| crystal | system | theory | remark | result |
|---|---|---|---|---|
| the reaction MoO(OH)* → MoO2* + H* on Si-terminated Mo5Si3(110) | - | harmonic transition-state theory on r2SCAN+rVV10//rev-vdW-DF2 | the same calculation in rev-vdW-DF2 missed its lab check on barriers | log₁₀ of the forward rate constant kf (s⁻¹) at 200 °C 2.1; log₁₀ of the forward rate constant kf (s⁻¹) at 300 °C 3.9; log₁₀ of the forward rate constant kf (s⁻¹) at 400 °C 5.2; common logarithm of the rate constant of the back reaction in s⁻¹ per site, at 300 °C and unit coverages 1.4 |
| glassy Ga2O3 | O atom (bonded to 3 Ga at 1.85 to 1.90 Å) (the higher in coupling of 2 such), pristine, quenched model 3 | r2SCAN with semicore states | such values missed their lab check; a learned potential made the glass | oxygen-17 quadrupolar coupling C_Q 5.28 MHz |